| crystal | case | functional | remark | result |
|---|---|---|---|---|
| amorphous In-Ga-Zn-O (In:Ga:Zn = 2:2:1) | O atom (bonded to 3 Ga; 3.74 Å from the defect) at interstitial H (charge +1; as a hydroxyl; nearest metals Ga at 2.4 Å, In at 2.5 Å, Ga at 2.5 Å, Zn at 2.6 Å and Ga at 2.9 Å) | r²SCAN | not checked against measurements; a learned potential made the glass; without the cell's charged background, about 0.2 eV higher per unit of positive charge; with the core hole its sign may differ | initial-state O 1s binding-energy shift (relative to its element's mean in the defect-free film) 0.30 eV; initial-state O 1s binding-energy shift (relative to the same atom without the defect) 0.30 eV |
| amorphous In-Ga-Zn-O (In:Ga:Zn = 5:1:6) | O atom (bonded to 1 In and 3 Zn; 3.82 Å from the defect) at an O vacancy holding one H (charge +1; as H on metal; the missing O was bonded to 4 In; nearest metals In at 1.9 Å, In at 2.3 Å, In at 2.3 Å, In at 2.4 Å and In at 3.8 Å) | r²SCAN | not checked against measurements; a learned potential made the glass; without the cell's charged background, about 0.2 eV higher per unit of positive charge; with the core hole its sign may differ | initial-state O 1s binding-energy shift (relative to its element's mean in the defect-free film) 0.39 eV; initial-state O 1s binding-energy shift (relative to the same atom without the defect) 0.12 eV |
| amorphous In-Ga-Zn oxide (In:Ga:Zn = 1:3:2) | O atom (neighbours Ga at 1.82 Å (which has 4 O), Ga at 1.87 Å (4 O), In at 2.15 Å (5 O)), defect-free, quenched sample 7 | r²SCAN | not checked against measurements; a learned potential made the glass | initial-state O 1s binding-energy shift (relative to its element's mean in the defect-free film) 0.04 eV |
| amorphous gallium zinc oxide with an atomic Ga:Zn ratio of 5:1 | O atom (bonded to 2 Ga and 1 Zn; 3.64 Å from the defect) at interstitial H (charge -1; as a hydroxyl; nearest metals Ga at 2.3 Å, Zn at 2.8 Å, Ga at 3.0 Å, Ga at 3.1 Å and Ga at 3.1 Å) | r²SCAN | not checked against measurements; a learned potential made the glass; metals trap two of the electrons, and in HSE06 such forms are almost never as stable as charge +1; without the cell's charged background, about 0.2 eV higher per unit of positive charge; with the core hole its sign may differ | initial-state O 1s binding-energy shift (relative to its element's mean in the defect-free film) 0.09 eV; initial-state O 1s binding-energy shift (relative to the same atom without the defect) -0.20 eV |
| underdense amorphous InGaZnO4 of density 5.24 g/cm³ | O atom (bonded to 2 In and 1 Zn; 2.90 Å from the defect) at an O vacancy holding one H (charge +1; as H on metal; the missing O was bonded to 1 In, 2 Ga and 1 Zn; nearest metals Ga at 2.0 Å, Ga at 2.0 Å, Zn at 2.1 Å, In at 2.4 Å and Zn at 3.7 Å) | r²SCAN | not checked against measurements; a learned potential made the glass; the structure isn't a minimum in HSE06; without the cell's charged background, about 0.2 eV higher per unit of positive charge; with the core hole its sign may differ | initial-state O 1s binding-energy shift (relative to its element's mean in the defect-free film) -0.21 eV; initial-state O 1s binding-energy shift (relative to the same atom without the defect) 0.05 eV |
| amorphous indium zinc oxide with an atomic In:Zn ratio of 5:1 | O atom (bonded to 3 In and 1 Zn; 3.63 Å from the defect) at an O vacancy holding two H (charge +2; as one H on metal and a hydroxyl; the missing O was bonded to 4 In and 1 Zn; nearest metals Zn at 2.0 Å, In at 2.3 Å, In at 2.6 Å, In at 2.7 Å and In at 2.8 Å) | r²SCAN | not checked against measurements; a learned potential made the glass; without the cell's charged background, about 0.2 eV higher per unit of positive charge; with the core hole its sign may differ | initial-state O 1s binding-energy shift (relative to its element's mean in the defect-free film) -0.21 eV; initial-state O 1s binding-energy shift (relative to the same atom without the defect) 0.14 eV |
| a-In2O3 | O atom (bonded to 4 In; 3.32 Å from the defect) at an O vacancy (charge 0; the missing O was bonded to 3 In; nearest metals In at 1.9 Å, In at 2.4 Å, In at 3.1 Å, In at 3.7 Å and In at 3.8 Å) | r²SCAN | not checked against measurements; a learned potential made the glass; the structure isn't a minimum in HSE06; it may ionize in a larger cell; includes a lasting rearrangement of the glass; with the core hole its sign may differ | initial-state O 1s binding-energy shift (relative to its element's mean in the defect-free film) 0.65 eV; initial-state O 1s binding-energy shift (relative to the same atom without the defect) -0.05 eV |
| amorphous In-Ga-Zn-O (In:Ga:Zn = 2:1:1) | O atom (bonded to 3 In and 1 Zn; 3.76 Å from the defect) at interstitial H (charge +1; as a hydroxyl; nearest metals Ga at 2.5 Å, In at 2.6 Å, In at 2.6 Å, Zn at 2.8 Å and In at 2.9 Å) | r²SCAN | not checked against measurements; a learned potential made the glass; without the cell's charged background, about 0.2 eV higher per unit of positive charge; with the core hole its sign may differ | initial-state O 1s binding-energy shift (relative to its element's mean in the defect-free film) 0.19 eV; initial-state O 1s binding-energy shift (relative to the same atom without the defect) 0.00 eV |